DFT results

r²SCAN gives Cs2ZnCl2F3 (space group Cmmm) a density of states within about 0.4 eV of the Fermi energy of 0.335 states/eV per atom.
HISS gives neutral antisite In on the Sr sublattice (In_Sr) in tetragonal In1 Pt4 Sr2 Zn3 (space group No. 115) (30 atoms per supercell) a density of states within about 0.4 eV of the Fermi energy of 0.274 states/eV per atom.
HSE12s predicts that monoclinic C8 Hf1 Mo4 Ti3 (space group No. 10) has a density of states within about 0.4 eV of the Fermi energy of 0.257 states/eV per atom.
r2SCAN+SOC gives hexagonal Hf1 Mo1 N3 Zr1 (space group No. 187) a density of states within about 0.4 eV of the Fermi energy of 0.521 states/eV per atom.
LDA gives a Si atom occupying an Al lattice site (Si_Al) (site 1 of 4) in hexagonal Ag5 Al7 Cu2 (space group No. 187) (with 14.3% silicon) (remark: doubtful: the cells may differ in a second way, such as a distortion that only some of them made, so their differences needn't come from the stated change) a density of states within about 0.4 eV of the Fermi energy of 0.263 states/eV per atom.
r2SCAN+rVV10 gives neutral antisite P on the Zn sublattice (P_Zn) in tetragonal P1 Pd5 Zn1 (space group No. 123) (28 atoms per supercell) a density of states within about 0.4 eV of the Fermi energy of 0.312 states/eV per atom.
rVV10 predicts that triclinic Cl1 Re3 S11 Ta3 (space group No. 2) (large pair separation) has a density of states within about 0.4 eV of the Fermi energy of 0.287 states/eV per atom and an energy change ΔE on forming the pair from isolated defects of 0.108 eV.
r2SCAN+rVV10 gives an Au atom occupying a Pd lattice site (Au_Pd) in tetragonal Co1 Pd1 Zn6 (space group No. 123) (substitution level 1/4) a density of states within about 0.4 eV of the Fermi energy of 0.470 states/eV per atom.
r2SCAN+rVV10 predicts that tetragonal Cu2 Fe1 Ni1 Zr8 (space group No. 89) has a density of states within about 0.4 eV of the Fermi energy of 1.153 states/eV per atom and a formation energy referenced to the I422 phases of Zr4CuNi and Zr4CuFe of 0.026 meV per atom.
MS-B86bl predicts that a neutral Pt vacancy (V_Pt) (site 2 of 6) in triclinic Ag2 Pt3 (space group No. 1) (30 atoms per supercell) has a density of states within about 0.4 eV of the Fermi energy of 0.858 states/eV per atom.
r2SCAN+rVV10 gives a neutral Fe vacancy (V_Fe) in tetragonal Al5 Fe1 (space group No. 140) (24 atoms per supercell) a density of states within about 0.4 eV of the Fermi energy of 0.459 states/eV per atom.
r2SCAN+SOC gives orthorhombic Mo1 Si1 V2 (space group No. 40) a density of states within about 0.4 eV of the Fermi energy of 0.772 states/eV per atom.
HSE06 predicts that tetragonal Ag1 Al3 Cu1 (space group No. 107) (remark: doubtful) has a density of states within about 0.4 eV of the Fermi energy of 0.287 states/eV per atom.
PBEsol gives a neutral O interstitial in VNbMo2O10 (space group P4mm) (28-atom cell) a density of states within about 0.4 eV of the Fermi energy of 0.107 states/eV per atom, a spin polarization around the Fermi energy of 34.58 %, a total magnetization of the cell of 1.746 μ_B and a max. atomic spin moment ms of 0.544 μ_B.
PBEsol predicts that a neutral native F interstitial (F_i) in tetragonal Ba1 Bi1 F2 Sr1 (space group No. 107) (25 atoms per supercell) (remark: doubtful: a reported test of magnetic order or of stability may not show what is said of it) has a density of states within about 0.4 eV of the Fermi energy of 0.085 states/eV per atom.
PBEsol predicts that neutral antisite Zn on the Rh sublattice (Zn_Rh) in monoclinic Cu2 Rh1 Zn5 (space group No. 12) (32 atoms per supercell) has a density of states within about 0.4 eV of the Fermi energy of 0.290 states/eV per atom.
r²SCAN gives neutral antisite Ba on the La sublattice (Ba_La) in tetragonal Ba1 La2 Mn2 O7 (space group No. 139) (24 atoms per supercell) a density of states within about 0.4 eV of the Fermi energy of 0.090 states/eV per atom, a spin polarization around the Fermi energy of 99.99 %, a total magnetization of the cell of 15 μ_B and a max. atomic spin moment ms of 3.476 μ_B.
PBEsol gives CsCl-type LaAg a density of states within about 0.4 eV of the Fermi energy of 1.094 states/eV per atom.
PBEsol predicts that a neutral Cu vacancy (next to 4 Cu, 4 Mo and 4 Pt) in Mo3Pt2Cu3 (space group P-4m2) (32-atom cell) has a density of states within about 0.4 eV of the Fermi energy of 0.702 states/eV per atom.
r²SCAN predicts that neutral antisite Zn on the Pd sublattice (Zn_Pd) in tetragonal Ge2 Pd1 Y1 Zn1 (space group No. 119) (25 atoms per supercell) has a density of states within about 0.4 eV of the Fermi energy of 0.251 states/eV per atom.
PBEsol gives neutral antisite Fe on the Ga sublattice (Fe_Ga) in inverse Heusler Fe2NiGa (32 atoms per supercell) a density of states within about 0.4 eV of the Fermi energy of 0.726 states/eV per atom, a spin polarization around the Fermi energy of -29.81 %, a total magnetization of the cell of 42.14 μ_B and a max. atomic spin moment ms of 2.750 μ_B.
r²SCAN predicts that a Cu atom occupying a Fe lattice site (Cu_Fe) in hexagonal Co1 Fe3 Nb2 (space group No. 194) (substitution level 1/18) has a density of states within about 0.4 eV of the Fermi energy of 1.044 states/eV per atom, a spin polarization around the Fermi energy of 9.29 %, a total magnetization of the cell of 49.33 μ_B and a max. atomic spin moment ms of 2.643 μ_B.
LDA+SOC gives tetragonal Au1 Mg1 Sb1 (space group No. 119) (-2% biaxial strain in the (001) plane) a density of states within about 0.4 eV of the Fermi energy of 0.175 states/eV per atom.
r2SCAN+SOC gives neutral antisite Al on the Zr sublattice (Al_Zr) in tetragonal Al8 Ni1 Zr2 (space group No. 123) (33 atoms per supercell) a density of states within about 0.4 eV of the Fermi energy of 0.334 states/eV per atom.
HSE06 predicts that a Zn atom occupying a Mg lattice site (Zn_Mg) in rhombohedral Ge1 Mg3 Rh3 (space group No. 166) (substitution level 1/12) has a density of states within about 0.4 eV of the Fermi energy of 0.147 states/eV per atom.
GAM gives neutral C in an interstitial position (C_i) in rhombohedral As3 Bi4 (space group No. 166) (28 atoms per supercell) a density of states within about 0.4 eV of the Fermi energy of 0.497 states/eV per atom.
PBEsol gives a P atom occupying a Te lattice site (P_Te) in monoclinic Cu2 Se3 Sn1 Te1 Zn1 (space group No. 8) (substitution level 1/4) a density of states within about 0.4 eV of the Fermi energy of 0.266 states/eV per atom.
LDA gives neutral N in an interstitial position (N_i) in rhombohedral Mo1 S7 Se1 Ta3 (space group No. 160) (36 atoms per supercell) a density of states within about 0.4 eV of the Fermi energy of 0.384 states/eV per atom.
AM05 gives a Hg atom occupying a Cu lattice site (Hg_Cu) in tetragonal Cu2 Lu1 O4 (space group No. 88) (substitution level 1/8) (remark: doubtful: the run may have ended in a false, metastable or unconverged electronic or spin state) a density of states within about 0.4 eV of the Fermi energy of 0.433 states/eV per atom, a total magnetization of the cell of 0.004 μ_B and a max. atomic spin moment ms of 0.002 μ_B.
r²SCAN gives Sc substituting for Ti (site 1 of 3) in HfTi3C2As2 (space group P3m1) (1 in 12) a density of states within about 0.4 eV of the Fermi energy of 0.519 states/eV per atom.
r2SCAN+rVV10 predicts that Cr substituting for Mn (next to 6 Co and 2 Mn) in Mn4Co3 (space group R-3) (1 in 16) (remark: doubtful) has a density of states within about 0.4 eV of the Fermi energy of 0.748 states/eV per atom, a spin polarization around the Fermi energy of 35.13 %, a total magnetization of the cell of 61.82 μ_B and a max. atomic spin moment ms of 3.468 μ_B.
r²SCAN gives neutral antisite Se on the Sc sublattice (Se_Sc) (site 2 of 3) in orthorhombic As1 Sc5 Se4 (space group No. 71) (30 atoms per supercell) a density of states within about 0.4 eV of the Fermi energy of 0.407 states/eV per atom.